DFT results

a single W adatom on Cu(111) under 3% of biaxial tension | r2SCAN+rVV10 (remark: not checked against measurements) | lowest-barrier direction's hop activation energy 0.018 eV
single Ir atom adsorbed on W(100) | GGA-PBEsol (remark: the same calculation in r2SCAN+rVV10 missed its lab check on barriers) | lowest-barrier direction's hop activation energy 1.551 eV | E$_{a}$ for hopping along the second-fastest diffusion direction 1.637 eV | adatom–surface atom exchange barrier, E$_{ex}$ 1.480 eV
isolated Ru adatom on Ru(0001) with 0.25 ML of Ta substituted into the surface layer | GGA-PBEsol (remark: not checked against measurements; functionals disagree on its spin; the added element's arrangement is assumed) | lowest-barrier direction's hop activation energy 0.595 eV
isolated Ir adatom on Mo(110) under 1.5% biaxial compressive strain | RPBE (remark: not checked against measurements) | lowest-barrier direction's hop activation energy 0.745 eV